Calculated properties

MoPd5, thin film exposing the (10-10) face, ~8 Å slab cut parallel to {11-20} of the hexagonal parent structure, with Ni occupying the outermost Pd sites; WC; magnetic moment 0.0 μB per atom
full-Heusler TiMn2Ge (Fm-3m), (110) surface, 4.1 Å film; DFT (PBEsol) (remark: doubtful); magnetic moment 0.8 μB per atom